Simulation summary

We ran r2SCAN+U+rVV10 on CdCl2-type cobalt chloride and found that its average on-site force constant of Co is 109 N/m and its average on-site force constant of Cl is 87 N/m.
When InCuY in P$\bar{6}$2m is calculated with r2SCAN, the average on-site force constant of Y is 97 N/m, the average on-site force constant of Cu is 69 N/m and the average on-site force constant of In is 95 N/m.
When Al8SbAs7 in F-43m is calculated with r2SCAN, the average on-site force constant of Al is 156 N/m, the average on-site force constant of Sb is 187 N/m and the average on-site force constant of As is 169 N/m.
When Cu$_{2}$AgSbS$_{4}$ in I$\bar{4}$2m is calculated with r2SCAN, the average on-site force constant of Ag is 47 N/m, the average on-site force constant of Cu is 56 N/m, the average on-site force constant of Sb is 218 N/m and the average on-site force constant of S is 122 N/m.